DFT results

| Compound | Case | Theory | Remark | Quadrupole coupling constant C_Q of ¹¹⁵In [MHz] | Asymmetry parameter of the nuclear quadrupole interaction |
|---|---|---|---|---|---|
| amorphous InGaZnO4 (cooled at 3 K/ps) | In atom (with a share of the trapped electrons; neighbours O at 2.09, 2.31, 2.35 and 2.45 Å; nearest metal Ga at 2.82 Å; 1.87 Å from the defect) at an O vacancy (charge 0; the missing O was bonded to 1 In and 2 Ga; nearest metals Ga at 1.7 Å, In at 1.9 Å, Ga at 2.4 Å, In at 3.3 Å and Ga at 3.4 Å) | LAK on r2SCAN geometries | such values missed their lab check, which had only other elements; a learned potential made the glass | -335 | 0.55 |